Computed values

When Zr3Te (Pm-3m) (on the lattice of Ti3Te) is calculated with HSE06, the density of states within about 0.2 eV of the Fermi energy is 0.863 states/eV per atom. When cubic NiRuNbMg (F-43m) is calculated with PBEsol, the density of states within about 0.2 eV of the Fermi energy is 0.847 states/eV per atom, the Fermi velocity averaged over the Fermi surface is 3.147 10⁵ m/s, the direction-averaged ωp is 4.369 eV and the product of resistivity and electron mean free path, averaged over directions is 8.760 10⁻¹⁶ Ω m².